DFT results

La2Co5Zn5 (Pmmm) by DFT (r2SCAN) -> average QTAIM atomic volume of La 21.0 Å³, average QTAIM atomic volume of Co 15.5 Å³, average QTAIM atomic volume of Zn 14.8 Å³
V$_{6}$P$_{7}$O$_{24}$ (#11) by r2SCAN+U -> average QTAIM atomic volume of V 10.3 Å³, average QTAIM atomic volume of P 2.7 Å³, average QTAIM atomic volume of O 14.2 Å³
YPO (#62) by DFT (r2SCAN) -> average QTAIM atomic volume of Y 12.8 Å³, average QTAIM atomic volume of P 17.3 Å³, average QTAIM atomic volume of O 13.5 Å³
Hf$_{4}$ZrMo intermetallic (#12) by DFT (r2SCAN) -> average QTAIM atomic volume of Hf 20.7 Å³, average QTAIM atomic volume of Zr 20.7 Å³, average QTAIM atomic volume of Mo 24.3 Å³
TiTa$_{5}$ intermetallic (#11) by DFT (r2SCAN) -> average QTAIM atomic volume of Ti 11.1 Å³, average QTAIM atomic volume of Ta 19.2 Å³
LaCuSi$_{2}$ (lanthanum copper silicide) (#63) by DFT (r2SCAN) -> average QTAIM atomic volume of La 21.2 Å³, average QTAIM atomic volume of Cu 14.4 Å³, average QTAIM atomic volume of Si 19.5 Å³
LaNiAuGa2 (P4/nmm) by DFT (r2SCAN) -> average QTAIM atomic volume of La 21.6 Å³, average QTAIM atomic volume of Ni 16.9 Å³, average QTAIM atomic volume of Au 23.1 Å³, average QTAIM atomic volume of Ga 16.7 Å³
La$_{2}$Ni$_{3}$AuGe$_{4}$ (lanthanum nickel gold germanide) (#115) by DFT (r2SCAN) -> average QTAIM atomic volume of La 20.7 Å³, average QTAIM atomic volume of Ni 14.7 Å³, average QTAIM atomic volume of Au 21.9 Å³, average QTAIM atomic volume of Ge 17.9 Å³